First-principles data

PBEsol run on Se4 Zr3 (C2/m) finished: density of states within about 0.2 eV of the Fermi level = 0.578 states/eV per atom, shear modulus (Hill average) = 33.33 GPa, Young's modulus (Hill average) = 87.95 GPa, Poisson's ratio (Hill average) = 0.319, longitudinal speed of sound in a polycrystal = 4.435 km/s, transverse speed of sound in a polycrystal = 2.285 km/s
PBEsol run on CoAgCu5 (R3m), (11-20) surface, 6.5 Å film (remark: doubtful) finished: density of states within about 0.2 eV of the Fermi level = 0.552 states/eV per atom
PBEsol run on Fe1 Ni5(010) slab (Cmmm), 5.2 Å thick film (remark: doubtful) finished: density of states within about 0.2 eV of the Fermi level = 1.103 states/eV per atom, spin polarisation near the Fermi level = -54.70 %
SOGGA run on ordered Hf0.75Ti0.25As(11-20) slab (P3m1), 5.6 Å thick film finished: density of states within about 0.2 eV of the Fermi level = 0.489 states/eV per atom
r2SCAN run on Ag1 Ba1 F6(010) slab (C2/m), 11.5 Å thick film finished: density of states within about 0.2 eV of the Fermi level = 0.389 states/eV per atom
PBEsol run on Au5 Cu4 Ga2(100) slab (C2/m), 8.6 Å thick film finished: density of states within about 0.2 eV of the Fermi level = 0.308 states/eV per atom
WC run on Au1 Hf4 S8(001) slab (F-43m), 15.6 Å thick film finished: density of states within about 0.2 eV of the Fermi level = 0.296 states/eV per atom
HSE06 run on Cr1 Ta4, (100) slab, slab thickness ca. 7 Å, Miller indices {210} in the underlying cubic lattice, Hf substitution at the outermost Ta positions finished: density of states within about 0.2 eV of the Fermi level = 0.950 states/eV per atom
HSE06 run on Mg1 Rh1 Zr1(100) slab (P4/nmm), 9.7 Å thick film finished: density of states within about 0.2 eV of the Fermi level = 0.435 states/eV per atom
HSE06 run on Ag1 Al3 Ni1 Pt1(11-20) slab (P3m1), 5.8 Å thick film finished: density of states within about 0.2 eV of the Fermi level = 0.312 states/eV per atom
HSE06 run on Al3 Pt1 Ru2, (101) slab, slab thickness ca. 11 Å, Miller indices {310} referred to the underlying cubic lattice finished: density of states within about 0.2 eV of the Fermi level = 0.257 states/eV per atom
r2SCAN run on Cu2AsSe2S (Cmc21), (010) surface, 7.3 Å film finished: density of states within about 0.2 eV of the Fermi level = 0.565 states/eV per atom
HSE06 run on Mo1 Nb2 Ti4 (P-1) finished: density of states within about 0.2 eV of the Fermi level = 0.891 states/eV per atom
optB88-vdW run on Pt3PdNi4 (P4mm) finished: density of states within about 0.2 eV of the Fermi level = 1.474 states/eV per atom, spin polarisation near the Fermi level = -52.73 %, largest spin moment on one atom = 0.771 μB
r2SCAN run on Al1 Ge1 Sc1 (C2/m) finished: density of states within about 0.2 eV of the Fermi level = 0.362 states/eV per atom
LDA run on Sc3Zn2Ga (P-3m1) finished: density of states within about 0.2 eV of the Fermi level = 0.821 states/eV per atom
MS-B86bl run on Cu2 Ni1(0001) slab (P-3m1), 6.1 Å thick film finished: density of states within about 0.2 eV of the Fermi level = 0.651 states/eV per atom
HSE06 run on Mo1 Nb1 W2, (010) slab, film thickness ~9 Å, plane indexed on the ordered lattice, Co replacing the outermost Mo atoms (remark: doubtful) finished: density of states within about 0.2 eV of the Fermi level = 0.714 states/eV per atom
HSE06 run on La2 Mg1 Y1 (C2/m) finished: density of states within about 0.2 eV of the Fermi level = 1.014 states/eV per atom
WC run on Y2TeSe (P4mm) finished: density of states within about 0.2 eV of the Fermi level = 0.479 states/eV per atom, mean Fermi velocity = 5.607 10⁵ m/s
r2SCAN run on Al2 V5(100) slab (C2/m), 4.6 Å thick film finished: density of states within about 0.2 eV of the Fermi level = 1.109 states/eV per atom
LDA run on Fe3 Mn2 Ni2 (C2/m) (remark: not the ground state) finished: density of states within about 0.2 eV of the Fermi level = 1.446 states/eV per atom, spin polarisation near the Fermi level = -1.36 %, largest spin moment on one atom = 0.925 μB
PBEsol run on Hf1 Mn6 Sn6(10-11) slab (P6/mmm), 12.2 Å thick film finished: density of states within about 0.2 eV of the Fermi level = 0.557 states/eV per atom, spin polarisation near the Fermi level = -1.12 %, largest spin moment on one atom = 2.905 μB
r2SCAN run on Ag2 La1 Zn1(11-20) slab (R-3m), 6.9 Å thick film finished: density of states within about 0.2 eV of the Fermi level = 0.741 states/eV per atom